First-principles data

| Formula | Symmetry | Case | Theory | Remark | Result | lab value |
|---|---|---|---|---|---|---|
| Sr2ZrCrO6 | P4/mmm, tetragonal | - | PBE | - | net magnetic moment 0.20 μB/atom | - |
| SnCdSeTe | R3m, rhombohedral | in the SnGeSeTe lattice | r²SCAN+rVV10+SOC | - | density of states within about 0.2 eV of the Fermi level 0.090 states/eV per atom | - |
| TiO2 | Pca21 | on the lattice of HfO2 | PBEsol | - | mean distance to the nearest neighbour 1.908 Å; mean distance from the Ti site to its 7 nearest neighbours 2.145 Å | - |
| wurtzite AlN | P63mc, hexagonal | under uniaxial strain of -4.5% in the [11-20] direction, other dimensions fixed | HSE06@PBE | - | calculated smallest direct gap 5.772 eV | unstrained AlN (wurtzite, P63mc): band gap = 6.2 eV (298 K) |
| Sn3P4 | P63/m, hexagonal | - | PBE | - | formation energy 0.24 eV/atom | - |
| TiMoS4 | P-6m2, hexagonal | - | LDA | - | volume 17.2 Å³/atom | - |
| YScInN3 | I4mm, tetragonal | (100) plane strained biaxially by -2% | PBEsol | doubtful | mean electron effective mass 0.27 m_e | - |
| MgSiSb2 | I-42d | - | PBEsol | without LO-TO splitting | highest zone-center phonon frequency 337 cm-1 | - |